Calculated properties

When Y2Ga3ScN6 (space group C2) is calculated with BEEF-vdW (remark: doubtful: it includes the strain energy of another functional's geometry), the E_mix (ref. Y5ScN6 and Ga5ScN6, both C2/m) is 79.07 meV/atom. We ran HSE on Y4GaScN6 (space group C2/m) (remark: doubtful: the cell and its end members may not have kept one structure) and found that its E_mix (ref. Y5ScN6 and Ga5ScN6, both C2/m) is 84.50 meV/atom.